First-principles data

At the HISS level, the (10-10) surface of Ti2TaCu6 [P6/mmm] (12.6 Å film) shows a theoretical band gap of 0.00 eV. According to r²SCAN, a (1 0 0)-oriented surface of intermetallic Ti2Pd3 [Cmcm] (d_slab = 7.0 Å) has a theoretical band gap of 0.00 eV. At the PBEsol level, FePt6 [Immm] shows a theoretical band gap of 0.00 eV. According to r²SCAN, titanium niobium molybdenum silicide (Ti2Nb3MoSi2) [C2] has a theoretical band gap of 0.00 eV. At the AM05 level, a (1 1 0)-oriented surface of intermetallic Ta5RhPt4 [P4/mmm] (d_slab = 7.9 Å) shows a theoretical band gap of 0.00 eV. At the HSE06+D3(BJ) level, an ultrathin sheet of InSbSSe2 [P3m1] (2-layer) shows a theoretical band gap of 0.74 eV. At the r²SCAN level, Be2SnSiSb3As [P1] shows a theoretical band gap of 0.31 eV. According to HSE06, NbFeS5 [P21/m] has a theoretical band gap of 0.00 eV.